{"formula": "hcp Pd", "sg": "P63/mmc", "case": "+2% biaxial strain in the (10-10) plane", "xc": "DFT-PBEsol", "average DOS within approximately ±0.2 eV of the Fermi level [states/eV per atom]": 2.194, "Fermi-surface average of vF [10⁵ m/s]": 2.663, "strain energy per atom [meV atom⁻¹]": 7.387, "average in-plane stress (tensile positive) [GPa]": 4.565}